Within PBEsol, Nb4Ru (R-3m, no. 166) is found to have a DOS within ~0.4 eV of EF of 0.674 states/eV per atom, a modulus of rigidity (Hill average) of 81.31 GPa, a Young's modulus (Voigt–Reuss–Hill average) of 216.6 GPa, an elastic tensor component C11 of 316.3 GPa, an elastic tensor component C12 of 155.2 GPa and an elastic tensor component C13 of 171.5 GPa.

Within HSE12s, AlB2-type MgB2 (P6/mmm) is found to have a DOS within ~0.4 eV of EF of 0.191 states/eV per atom.